Calculations on a calcium vacancy in monoclinic calcium gallate (site 4e at -0.0 0.21 0.13) with r2SCAN with HSE06 band edges yield a ZPL of the conduction-band-to-defect transition (initial charge state -1) of 2.83 eV, a relaxation energy for electron capture in charge state -1 of 1.53 eV, an avg. phonon energy (e⁻ capture at q = -1) of 51 meV, a S (Huang–Rhys, lower bound) for e⁻ capture at q = -1 of 30.1, a classical activation energy for non-radiative electron capture by a centre of charge -1 of 0.28 eV and an emission peak energy for radiative electron capture in charge state -1 of 1.31 eV.
Calculations on a (110)-oriented surface of cubic double perovskite BYNO (terminated by 2 O over Ba2YNbO2) with r2SCAN yield a surface energy σ of 1.42 J/m^2.